Calculated properties

## Eu₃Rh₂B₂N₃ [I4/mmm, #139]
r2SCAN results
total magnetic moment per atom: 1.9 μB/atom

## Sr4AsPBr2 [P2/m]
r2SCAN+rVV10 results
electron effective mass mn* (density of states): 1.1 m_0
effective conduction band density of states (300 K): 2.7e+19 per cm³
energy difference between the first and second conduction bands: 0.00 eV
effective mass of a hole (m*h): 2.2 m_0
valence band DOS mass: 3.1 m_0
hole effective density of states (Nv) at room temperature: 1.4e+20 per cm³

## Fe₂Ge [Pnma, #62]
r2SCAN results
volume per atom: 13 A^3/atom

## Eu5Sn3S12 [Pmc21]
r2SCAN results
theoretical band gap: 0.0 eV

## LaCuSi₃ [I4mm, #107]
r2SCAN results
ħω_p: 5.57 eV
Fermi-surface rms average of vF: 7.36 ×10⁵ m/s
product of electrical resistivity ρ and carrier mean free path λ: 13.1 ×10⁻¹⁶ Ω m²
minimum plasma frequency: 3.44 eV
maximum Drude plasma frequency: 6.38 eV
product of resistivity and electron mean free path along the most favourable axis: 10.4 ×10⁻¹⁶ Ω m²

## Ti₂CuB₂ [Cmmm, #65]
r2SCAN results
nearest-neighbour B–B distance: 1.76 Å
closest Cu–B contact distance: 2.24 Å
closest Ti–B contact distance: 2.34 Å

## Nb₂V₃W [R3̄m, #166]
r2SCAN results
N_4d(EF) of Nb in states/(eV·Nb atom): 0.19
N_3d(EF) of V in states/(eV·V atom): 0.54
N_5d(EF) of W in states/(eV·W atom): 0.12

## BaRhGa₂ [Cmcm, #63]
r2SCAN results
volume per atom: 23 A^3/atom

## Ti₈CN₄ [P4̄m2, #115]
r2SCAN results
electric field gradient Vzz at C: 0.76 ×10²¹ V/m²
EFG asymmetry parameter η at the C site: 0.00

## Sr₂MnPt₃Si₄ [P4̄m2, #115]
r2SCAN results
unsigned quadrupole coupling constant (QCC) of Mn: 15.7 MHz
highest Mn NQR frequency: 4.70 MHz

## (H₃O)₂SO₄·6H₂O [Cc, #9]
r2SCAN+rVV10 results
1s-projected electron count per H site in the occupied bands: 0.4
occupied H 1s band centre relative to the VBM: -6.71 eV
3p-projected electron count per S site in the occupied bands: 1.2
occupied S 3p band centre relative to the VBM: -5.55 eV
2p-projected electron count per O site in the occupied bands: 5.0
occupied O 2p band centre relative to the VBM: -3.29 eV

## TlBiVCl₆ [P3̄1c, #163]
r2SCAN+U+rVV10 results
electric field gradient Vzz at V: 0.129 ×10²¹ V/m²
EFG asymmetry parameter η at the V site: 0.01
unsigned quadrupole coupling constant (QCC) of V: 0.162 MHz
highest V NQR frequency: 0.035 MHz
electric field gradient Vzz at Cl: -8.24 ×10²¹ V/m²
EFG asymmetry parameter η at the Cl site: 0.68